F-covered Si(100) at 3.4 F atoms/nm², starting from the clean p(2×2) buckled-dimer surface, removal of one surface atom as SiF4(g), 1.18 nm² surface cell | RPBE//r2SCAN+rVV10 (remark: not checked against measurements; an upper bound) | energy required for removal at the least strongly held site found, any ligands being taken from the surface 3.47 eV